Simulation summary

The (001) surface of FeNb2O6 (C2/m) (6.0 Å film) was studied in HSE06, where its surface energy equals 0.92 J/m2.
Within BEEF-vdW, the (110) surface of La3IrAu (Cmcm) (11.9 Å film) (remark: doubtful: it includes the strain energy of another functional's geometry) is found to have a surface energy of 0.90 J/m2.
Within vdW-DF, the (100) surface of Li2RuSnO6 (Pnn2) (7.4 Å film) (remark: doubtful: it includes the strain energy of another functional's geometry) is found to have a surface energy of 0.79 J/m2.
Within PBEsol, a (010)-oriented Pd4Au5 surface (No. 71) (8.5 Å film) is found to have a surface energy of 1.74 J/m2.